When Sn<sub>4</sub>Ti<sub>6</sub>Hf (R-3m) is calculated with PET-OMat-S (machine-learned potential), the modulus of rigidity (Hill average) is 43.57 GPa, the aggregate Young's modulus Y (VRH) is 115.2 GPa, the elastic modulus C<sub>11</sub> is 170.5 GPa, the elastic modulus C<sub>12</sub> is 86.58 GPa, the elastic modulus C<sub>13</sub> is 55.34 GPa and the elastic modulus C<sub>33</sub> is 239.6 GPa.

When Hf<sub>2</sub>Te<sub>3</sub>Se<sub>5</sub> (Pm) is calculated with PET-OMAD-S (machine-learned potential), the modulus of rigidity (Hill average) is 29.74 GPa, the aggregate Young's modulus Y (VRH) is 69.06 GPa, the highest phonon frequency at q = 0 for the cell used in the calculation is 205.1 1/cm, the mixing energy relative to HfTe<sub>4</sub> and HfSe<sub>4</sub> in the P4/mcc structure is -4.915 meV atom⁻¹, the ν<sub>H</sub> is 0.161 and the isotropic aggregate V<sub>P</sub> is 3.203 km s⁻¹.

When CuK<sub>2</sub>Sb (Cmcm) is calculated with PBEsol, the modulus of rigidity (Hill average) is 8.96 GPa, the aggregate Young's modulus Y (VRH) is 23.31 GPa, the ν<sub>H</sub> is 0.301, the isotropic aggregate V<sub>P</sub> is 3.011 km s⁻¹, the v<sub>t</sub> (polycrystal) is 1.606 km s⁻¹ and the Debye temperature Θ<sub>D</sub> from the average sound velocity is 169.2 K.

When CuAg3Hg2Si2S8 (P1) is calculated with PET-OMat-S (machine-learned potential), the modulus of rigidity (Hill average) is 18.63 GPa, the aggregate Young's modulus Y (VRH) is 50.40 GPa, the highest phonon frequency at q = 0 for the cell used in the calculation is 493.6 1/cm, the mixing energy relative to Cu<sub>2</sub>HgSiS<sub>4</sub> and Ag<sub>2</sub>HgSiS<sub>4</sub> in the Pmn21 structure is 6.634 meV atom⁻¹, the ν<sub>H</sub> is 0.353 and the isotropic aggregate V<sub>P</sub> is 3.979 km s⁻¹.